| formula | case | method | remark | r_min(H–Ti), charge state q = 0 [angstrom] | off-center displacement of H (charge state 0) [angstrom] |
|---|---|---|---|---|---|
| tetragonal perovskite BTO | H_O center, at the 1b Wyckoff position with 2 Ti nearest neighbours, average distance 2.05 Å | r²SCAN | the perfect host is probably unstable at 0 K | 2.05 | 0.02 |